Computed values

| Crystal | Space group | System | Theory | Remark | Result |
|---|---|---|---|---|---|
| Mo3WTe8 | Imm2 | -2.4% uniaxial strain along [100], other dimensions held | rev-vdW-DF2 | - | uniaxial stress, positive in tension -3.407 GPa |
| Sr$_3$In$_3$Ge$_2$TaO$_{14}$ | P321 | - | r²SCAN | - | electron effective mass 0.42 m_e |
| Zr$_2$TiCo$_3$Cu$_6$ | Fmmm | +0.8% (001) biaxial strain | HISS | - | density of states within about 0.4 eV of the Fermi level 0.248 states/eV per atom |
| As2S2Se | R3m | - | SevenNet-0+D3(BJ) (machine-learned potential) | - | volume 21 Å³/atom |
| CrF5 | C2/m | on the lattice of MoF5 | rev-vdW-DF2 | - | largest spin moment on one atom 0.949 μB |
| Pd$_3$Ag$_2$Sb | Cmmm | - | r²SCAN | - | volume 17 Å³/atom |
| Co$_2$FeNi$_6$ | C2/m | - | r²SCAN+rVV10 | - | density of states within about 0.2 eV of the Fermi level 0.848 states/eV per atom; spin polarisation near the Fermi level -68.97 %; largest spin moment on one atom 3.032 μB |
| Nb$_5$W$_4$ | I4/mmm | (001) plane strained biaxially by -1.5%, remaining dimensions unchanged | BLYP | - | density of states within about 0.2 eV of the Fermi level 0.679 states/eV per atom |
| Rb$_2$K$_2$Zn$_2$SiGe | Cm | 50% unlike-species pairs, Cm ordering | GGA-PBEsol | - | volume 32 Å³/atom |
| C28H30O2S2 | P-1 | at 2 GPa | rVV10 | - | electron effective mass 1.34 m_e |
| Ca$_2$AsI | P3m1 | under +2.25% shear between [0001] and [1$\bar{1}$00] | r²SCAN+SOC | doubtful | hole mass (harmonic mean over directions) 1.058 m_e |
| Mo$_3$Pt$_{12}$Al | P4/mmm | at the lattice parameters of Cr$_3$Pt$_{12}$Al | optB88-vdW | - | density of states within about 0.4 eV of the Fermi level 0.946 states/eV per atom; spin polarisation near the Fermi level 11.95 %; largest spin moment on one atom 1.295 μB |